NiRuCu3 in Imm2, +3.38% shear strain between [010] and [100] / DFT (r2SCAN) / density of states within about 0.2 eV of the Fermi level 0.879 states/eV per atom / energy relative to the unstrained cell 5.180 meV/atom / shear stress 4.175 GPa
rhombohedral Cd₄SnS₅ in R3̄m, rhombohedral / TPSS / density of states within about 0.2 eV of the Fermi level 0.068 states/eV per atom
CrV2MoO6 in R3, -2.4% biaxial strain in the (0001) plane, other dimensions held / DFT (r2SCAN) (remark: doubtful) / density of states within about 0.2 eV of the Fermi level 0.635 states/eV per atom / spin polarisation near the Fermi level -16.50 % / largest spin moment on one atom 2.542 μB
rhombohedral Ga₂Se₂Te in R3m, rhombohedral / r2SCAN+rVV10 / density of states within about 0.2 eV of the Fermi level 0.252 states/eV per atom
trigonal Fe₅Pb in P3̄m1, trigonal / DFT (r2SCAN) / density of states within about 0.2 eV of the Fermi level 0.513 states/eV per atom / spin polarisation near the Fermi level -33.84 % / largest spin moment on one atom 2.896 μB
orthorhombic Nb₃B₄ in Immm, orthorhombic, +1.6% biaxial strain parallel to (010) / v2-sregTM / density of states within about 0.2 eV of the Fermi level 0.295 states/eV per atom
cubic HfPdMnGa in F4̄3m, cubic / rMS-RPBEl / density of states within about 0.2 eV of the Fermi level 0.152 states/eV per atom / mean Fermi velocity 2.739 10⁵ m/s
monoclinic Na₆CdSn₂ in C2/m, monoclinic, -2% biaxial strain parallel to (100) / LAK / density of states within about 0.2 eV of the Fermi level 0.100 states/eV per atom
rhombohedral InB₄N₂P₃ in R3m, rhombohedral / BEEF-vdW / density of states within about 0.2 eV of the Fermi level 0.120 states/eV per atom
rhombohedral MgLa₂CrO₆ in R3̄, rhombohedral / AM05 / density of states within about 0.2 eV of the Fermi level 0.527 states/eV per atom / spin polarisation near the Fermi level 100 % / largest spin moment on one atom 1.786 μB
tetragonal AgZnTe₂ in I4̄2d, tetragonal, [110] axis strained uniaxially by -1.5% / DFT (r2SCAN) / density of states within about 0.2 eV of the Fermi level 0.652 states/eV per atom / energy relative to the unstrained cell 0.547 meV/atom / uniaxial stress, positive in tension -0.345 GPa
tetragonal In₅SbAs₄ in I4/mmm, tetragonal / DFT (r2SCAN) / density of states within about 0.2 eV of the Fermi level 0.511 states/eV per atom
tetragonal SrMoPO₂ in P4/mmm, tetragonal, pressurized to 12 GPa / MS-B86bl / density of states within about 0.2 eV of the Fermi level 0.292 states/eV per atom
tetragonal TaBAsO in P4/nmm, tetragonal, at the lattice parameters of VBAsO / SCAN / density of states within about 0.2 eV of the Fermi level 0.630 states/eV per atom
rhombohedral Ba₂PtCu in R3m, rhombohedral / DFT (LDA) / density of states within about 0.2 eV of the Fermi level 0.943 states/eV per atom / mean Fermi velocity 2.903 10⁵ m/s
Li6Si in R-3m / DFT (LDA) / density of states within about 0.2 eV of the Fermi level 0.279 states/eV per atom